First-principles data

Calculations on a neutral O vacancy (4-fold site) in SrCO3 (space group Imm2) (30-atom cell) with HSE06 hybrid DFT yield an average nearest-neighbor outward relaxation at the defect site of -0.254 Å and a maximum displacement of a host atom from its unrelaxed position of 0.276 Å.
With r2SCAN meta-GGA, we obtain for a neutral Al-on-In antisite defect in ordered Sc0.25In0.5Al0.25N (space group R-3m, No. 166) (32-atom host supercell) an average nearest-neighbor outward relaxation at the defect site of -0.134 Å and a maximum displacement of a host atom from its unrelaxed position of 0.146 Å.
Calculations on a neutral missing Nb atom in Y3NbO7 (space group C2221, No. 20) (44-atom host supercell) with r2SCAN meta-GGA yield an average nearest-neighbor outward relaxation at the defect site of 0.197 Å and a maximum displacement of a host atom from its unrelaxed position of 0.600 Å.
Calculations on a neutral missing Au atom in Cs2Au2SnS4 (space group Fddd, No. 70) (36-atom host supercell) with r2SCAN meta-GGA yield an average nearest-neighbor outward relaxation at the defect site of 0.051 Å and a maximum displacement of a host atom from its unrelaxed position of 0.157 Å.
Calculations on a neutral Pb-on-Te antisite in Pb4SSe2Te (space group Cmmm) (32-atom cell) with r2SCAN meta-GGA yield an average nearest-neighbor outward relaxation at the defect site of -0.001 Å and a maximum displacement of a host atom from its unrelaxed position of 0.048 Å.
With r2SCAN meta-GGA, we obtain for a neutral missing Ba atom in BaCoF6 (space group R-3m, No. 166) (32-atom host supercell) an average nearest-neighbor outward relaxation at the defect site of 0.096 Å and a maximum displacement of a host atom from its unrelaxed position of 0.174 Å.
Calculations on a neutral Ge-on-Li antisite defect (site 2 of 2) in Li2PbGeCl6 (space group R3, No. 146) (40-atom host supercell) with HSE06 hybrid DFT yield an average nearest-neighbor outward relaxation at the defect site of 0.116 Å and a maximum displacement of a host atom from its unrelaxed position of 0.468 Å.
With r2SCAN meta-GGA, we obtain for a neutral missing Zr atom in Zr4MoIr3 (space group I4/mmm, No. 139) (32-atom host supercell) an average nearest-neighbor outward relaxation at the defect site of 0.026 Å and a maximum displacement of a host atom from its unrelaxed position of 0.185 Å.
Calculations on a neutral missing Ru atom in V3RuRh4 (space group Amm2, No. 38) (32-atom host supercell) with r2SCAN meta-GGA yield an average nearest-neighbor outward relaxation at the defect site of -0.024 Å and a maximum displacement of a host atom from its unrelaxed position of 0.124 Å.
With r2SCAN meta-GGA, we obtain for a neutral Hf-on-Ir antisite defect in HfIrAl5 (space group P4/mmm, No. 123) (56-atom host supercell) an average nearest-neighbor outward relaxation at the defect site of 0.121 Å and a maximum displacement of a host atom from its unrelaxed position of 0.123 Å.
With r2SCAN meta-GGA, we obtain for a neutral missing Bi atom in Sc4BiAs2 (space group P21/m, No. 11) (28-atom host supercell) an average nearest-neighbor outward relaxation at the defect site of -0.038 Å and a maximum displacement of a host atom from its unrelaxed position of 0.291 Å.
With r2SCAN meta-GGA, we obtain for a neutral Pt-on-Au antisite defect in Ca2PtAuN (space group P4/mmm, No. 123) (30-atom host supercell) an average nearest-neighbor outward relaxation at the defect site of -0.023 Å and a maximum displacement of a host atom from its unrelaxed position of 0.066 Å.